Simulation summary

| Compound | Symmetry | System | Functional | Remark | Result | lab value |
|---|---|---|---|---|---|---|
| Ga3AlAs4 | P3m1 | +1.5% uniaxial strain along [0001], other dimensions held | DFT-PBEsol | without LO-TO splitting | highest zone-center phonon 355 cm⁻¹ | - |
| VHfTaS6 | P3m1 | +2% uniaxial strain along [1-100], other dimensions held | PBE+D3(BJ) | - | magnetic moment 0.12 μB per atom | - |
| InTe | - | 2D sheet, +2% biaxial strain in its plane | PW91 | - | electron affinity 4.36 eV | - |
| β-Sn3N4 | - | - | PET-MAD-S 1.6 (machine-learned potential) | - | bulk modulus 116 GPa | Sn3N4 (γ, spinel, Fd-3m): bulk modulus = 149 GPa (equation of state) |